Computed values

zinc-blende ZnS(110) with 1 ML of H2S (one per surface Zn), one-third dissociated into SH and H, band of the S-H stretch of weakly hydrogen-bonded SH2 bonded to Zn (the 2nd highest in wavenumber of 4 such; one mode per cell), lateral cell size 1.2 nm² | rev-vdW-DF2 (remark: not checked against measurements) | infrared intensity I_⊥ (per cell, field perpendicular to the surface plane): 0.8 km/mol
wurtzite GaN, magnesium replacing gallium complexed with zinc replacing gallium, charge 0, spin 1, about Cs symmetry, nucleus: Ga with 4 N at 1.93 to 1.95 Å, 3.76 Å from the atom with the most spin, mean of 2 alike | HSE06 (remark: probably depends on the cell's size; the isotropic part lacks core polarization) | Fermi contact term for ⁶⁹Ga: -28.6 MHz | b(⁶⁹Ga) (axial hf term, A∥ = a + 2b): 0.91 MHz
the aqueous equilibrium [Ga(C6H5N3)(H2O)5]³⁺ + C6H5N3 ⇌ [Ga(C6H5N3)2(H2O)4]³⁺ + H2O, ligand, in any protonation state: benzotriazole | ωB97M-V/SMD//B3LYP-D4 with no outer waters (remark: this method missed its lab check; the method's mean absolute error on like measurements is 9.3 log units) | log10 of the association constant at 25 °C: 1.5 | standard Gibbs free energy change for the reaction at 25 °C: -8.5 kJ/mol
bare Co(0001), Ti atom (in Cl3Ti; bonded to 3 Cl, and to 2 Co of the surface) of the adsorbed product of the step TiCl4 → TiCl3* + Cl*, coverage 1.19 per nm² | PBEsol ΔSCF on r²SCAN+rVV10 geometries (remark: its lab check passed, but had no case like this; its calibration, in a metal, may not carry over; the product may have lower forms; about the mean of a spin-split line; less sure for a transition metal in a compound) | E_B(Ti 2p3/2) (E_F = 0, calibrated to one experimental line): 454.73 eV
amorphous gallium-zinc oxide (2:1 Ga:Zn), O atom (bonded to 3 Ga at 1.84 to 2.00 Å), sample 8, generated by quenching, no defect introduced | LAK on r²SCAN geometries (remark: such values missed their lab check; a learned potential made the glass) | NQCC C_Q for ¹⁷O: 4.04 MHz
TiSi2(111) surface reaction SiH2I2* → SiHI2* + H* (C54 structure, Si-terminated slab, 10.3 at./nm² of preadsorbed Cl), simulation cell of 1.36 nm² in the surface plane | harmonic transition-state theory on RPBE//rev-vdW-DF2 (remark: the surface itself rearranges; the layer rearranges into a lower form than its reference; the layer has a lower arrangement that the search missed; counts from the reactant's rearranged layer; may include a further rebuilding of the surface; the barrier may be too low, as DFT didn't follow the whole path; the reactant is unbound in this method, so this means little) | log10 of the forward rate constant in s⁻¹ at 200 °C: -8.4 | log10 of the forward rate constant in s⁻¹ at 300 °C: -4.6 | log10 of the forward rate constant in s⁻¹ at 400 °C: -2.0
stibnite Sb2S3, scandium replacing antimony, 4c site, 5-fold coordinated by sulfur, average site–S distance 2.70 Å | r²SCAN+rVV10 | QTAIM charge of the Sc atom with the defect in the +2 charge state: 1.86 e | QTAIM charge of the Sc atom with the defect in the 0 charge state: 1.85 e | QTAIM charge of the Sc atom with the defect in the -2 charge state: 1.85 e
reaction SiCl4* → SiCl3* + Cl* on Si-terminated tetragonal MoSi2(112) precovered with 3.6 (Cp) per nm², simulation cell of 1.65 nm² in the surface plane | optB88-vdW//rev-vdW-DF2 (remark: the same calculation in rev-vdW-DF2 missed its lab check on clean surfaces' barriers; the barrier may be too high, as the path starts above the reactants' lowest state; the layer rearranges into a higher form than its reference, and a lower one may exist; the search may have missed a lower arrangement of the layer; the saddle is mainly another motion than the bond's breaking; the clean surface's cell may differ in width) | transition-state destabilization relative to the clean surface, both energies referenced to the gas (positive = less stable): 1.93 eV